- decomposition of adsorbed PO to adsorbed atomic O and P on silicon-terminated PtSi(011) (b < a < c axis convention): harmonic transition-state theory on RPBE//rev-vdW-DF2 log10 of the rate constant of the forward reaction in s⁻¹ at 200 °C 2.4, log10 of the rate constant of the forward reaction in s⁻¹ at 300 °C 4.3, log10 of the rate constant of the forward reaction in s⁻¹ at 400 °C 5.6
- decomposition of adsorbed CH3CHCH2 to adsorbed CH3CHCH and adsorbed H on the nitrogen-terminated (10-11) face of ε-TaN: harmonic transition-state theory on RPBE//rev-vdW-DF2 log10 of the rate constant of the forward reaction in s⁻¹ at 200 °C 9.0, log10 of the rate constant of the forward reaction in s⁻¹ at 300 °C 9.8, log10 of the rate constant of the forward reaction in s⁻¹ at 400 °C 10.4, log10 of the backward rate constant in site⁻¹ s⁻¹ at 300 °C and unit coverages 5.9, log10 of the reaction probability per incident gas molecule at 300 °C -0.4
- bond-breaking step that turns adsorbed CH3N(C)CH2CH2N(C)CH3 into adsorbed CH3N(C)CH2CH2N(C)CH2 plus hydrogen adatom on Al/Co-terminated CoAl(110): harmonic transition-state theory on rev-vdW-DF2 (remark: this method missed its lab check on barriers) log10 of the rate constant of the forward reaction in s⁻¹ at 200 °C 0.7, log10 of the rate constant of the forward reaction in s⁻¹ at 300 °C 2.8, log10 of the rate constant of the forward reaction in s⁻¹ at 400 °C 4.4, log10 of the backward rate constant in site⁻¹ s⁻¹ at 300 °C and unit coverages 4.6
- surface reaction CH2CHCH2O* + O* ⟶ CH2CHCHO* + OH* on the Rh(111) slab: harmonic transition-state theory on optB88-vdW//rev-vdW-DF2 (remark: the same calculation in rev-vdW-DF2 missed its lab check on barriers) log10(kf/s⁻¹) at 200 °C, per site at unit coverages 1.3, log10(kf/s⁻¹) at 300 °C, per site at unit coverages 3.4, log10(kf/s⁻¹) at 400 °C, per site at unit coverages 4.9, log10 of the backward rate constant in site⁻¹ s⁻¹ at 300 °C and unit coverages -0.1